DFT results

Formula & System & Method & Remark & Result \\
\hline
the aqueous cleavage of the In-As bond of In(OH)2(H2O)-AsH2 (a cluster model of InAs) by acid hydrolysis with H3O⁺ & 2 further explicit waters, etchant at 1 mol/L, hydrolysis & ωB97M-V/C-PCM//B3LYP-D4 & this method missed its lab check; the change with temperature is unreliable; the metal has fewer neighbors than in many solids, so may react far more easily than its film; the metal may hold too few waters; ωB97M-V's barriers on metals are below measured ones & log10 of the per-bond transition state theory rate in s⁻¹ at 80 °C in 1 M etchant -5.7; log10 of the per-bond transition state theory rate in s⁻¹ at 160 °C in 1 M etchant -2.4 \\
amorphous In-Ga-Zn oxide (In:Ga:Zn = 2:1:2) & In atom (bonded to 5 O; 2.73 Å from the defect) at interstitial H (charge +1; as a hydroxyl; nearest metals Zn at 2.5 Å, Ga at 2.5 Å, Zn at 2.5 Å, In at 2.7 Å and In at 2.7 Å) & LAK on r2SCAN geometries & such values missed their lab check, which had only other elements; a learned potential made the glass; includes a lasting rearrangement of the glass & C_Q (e²qQ/h) of ¹¹⁵In 147 MHz \\
a-Ga-Zn-O (cation ratio Ga:Zn = 5:1) & Ga atom (with a share of the trapped electrons; neighbours O at 1.85, 1.86 and 1.90 Å; nearest metal Ga at 2.39 Å; 3.2 Å from the defect) at interstitial H (charge -1; as a hydroxyl; nearest metals Ga at 2.5 Å, Ga at 2.5 Å, Ga at 2.5 Å, Zn at 2.6 Å and Ga at 3.2 Å) & r2SCAN & such values missed their lab check; a learned potential made the glass; metals trap two of the electrons & nuclear quadrupole coupling constant C_Q of ⁷¹Ga -21.9 MHz; EFG asymmetry parameter η 0.73 \\
formation of CH3CC* and H* from CH3CCH* on the Al/Ni-terminated NiAl(110) slab with Al(CH3) preadsorbed at a surface density of 5.3 nm⁻² & supercell area of 0.94 nm² & r2SCAN+rVV10//rev-vdW-DF2 & the same calculation in rev-vdW-DF2 missed its lab check on clean surfaces' barriers; the layer rearranges into a higher form than its reference, and a lower one may exist & E_a from the adsorbed reactant 1.57 eV; activation barrier for the back reaction starting from separately adsorbed products 1.26 eV; coverage-induced shift of the transition-state energy from its clean-surface value, both relative to the gas phase 0.60 eV \\
reaction Ti(CH3)2(NH3)Cp2* → Ti(CH3)2Cp2* + NH3* on N/Ti-terminated TiN(100) & - & r2SCAN+rVV10//rev-vdW-DF2 & the same calculation in rev-vdW-DF2 missed its lab check & E_a from the adsorbed reactant 0.71 eV \\
an extra Ag atom in amorphous Si4O5N2 & charge +2, mean over cells' lowest sites & r2SCAN & this method missed its lab check; a learned potential made the glass; charge or spin leaves the guest in some cells & shortest Ag–X distance (X = any atom) 2.21 angstrom \\
Hf–O bond cleavage in HfF3-OHf(OH)3 (a cluster model of HfO2) by HF together with H3O⁺ in aqueous solution & 3 more waters included explicitly, 1 mol dm⁻³ etchant with its components already associated, metal first takes up the new ligand & LC-ωPBE-D3(BJ)/SMD//B3LYP-D4 & this method missed its lab check; includes the metal's uptake of water; the metal may hold too few waters; forms with a further bridge, which can be much lower, were left out & Gibbs free energy change at 25 °C from the separated reactants to transition state 1 (Hf-F bond-forming step) -122.3 kJ/mol; Gibbs free energy change from the separated reactants to the bond-intact intermediate bearing a new non-water ligand on the metal center at 25 °C -196.5 kJ/mol; G(TS2) − G(separated reactants) for the Hf–O bond-breaking step at 25 °C -148.4 kJ/mol; G_rel of the product complex (25 °C, reference: infinitely separated reactants) -188.8 kJ/mol \\
pristine gold (111) substrate & surface Au atom (bonded to 9 Au, and to Al of the adsorbate; 0.1 Å above the adsorbate-free surface's top heavy atom; one of 2 alike) beside the adsorbed product of the step AlMe3 → AlMe2* + Me*, θ = 0.86 nm⁻² & RPBE ΔSCF on r2SCAN+rVV10 geometries & its lab check passed, but had no case like this; the real surface's full reconstruction is left out; the product may have lower forms & binding energy of the Au 4f7/2 photoemission line (zero at the Fermi level, calibrated using one measured line) 83.94 eV; Au 4f7/2 binding energy shift relative to the substrate peak 0.00 eV \\